Task: estimate the r2SCAN result for Pt on Si's site with added H near the interface of SiO2 on Si0.75Ge0.25(001) strained to Si (in the Si<sub>0.75</sub>Ge<sub>0.25</sub>, 3.4 Å away from interface 1) (remark: one site in one model; not checked against measurements).
Answer: energy change upon passivation, with atoms supplied by or released as H<sub>2</sub> molecules and the Fermi energy at the center of the Si<sub>0.75</sub>Ge<sub>0.25</sub> bandgap (negative when exothermic) -0.18 eV

Q: What does HSE06 give for carbon substituting for oxygen together with added hydrogen near the amorphous HfO<sub>2</sub>/amorphous InGaZnO<sub>4</sub> interface (0.9 Å deep in a-InGaZnO<sub>4</sub>, measured from interface 1) (remark: one site in one model; includes a wider rearrangement of the stack; its depth differs with its charge; the passivant doesn't stay bonded at the defect; not checked against measurements)?
A: The energy change on passivation, atoms exchanged with H<sub>2</sub> molecules, Fermi level at midgap of amorphous InGaZnO<sub>4</sub> (negative if exothermic) is -1.58 eV.

Q: What does HSE06 give for a Si dangling bond (backed by three Si) with added H near the interface of HfO2/SiO2 on Si(001) (0.6 Å into the Si from interface 1, the upper (001) face of Si against SiO2) (remark: one site in one model; a lower structure may be missing; this method missed its lab check)?
A: The passivation energy E<sub>pass</sub> vs. molecular H<sub>2</sub> (E<sub>F</sub> = E<sub>v</sub> + E<sub>g</sub>/2 of Si, exothermic if negative) is -1.19 eV.

Q: What does r2SCAN give for La on Si's site with added H near the interface of nitrided SiO2 on the polar faces of 4H-SiC (nitrided SiO<sub>2</sub>/4H-SiC interface 1 (Si face, (0001)), 2.9 Å into the 4H-SiC) (remark: one site in one model; not checked against measurements)?
A: The energy change on passivation with the atomic chemical potential set by H<sub>2</sub> molecules and the Fermi level at the center of the 4H-SiC bandgap (negative if energy is released) is 0.82 eV.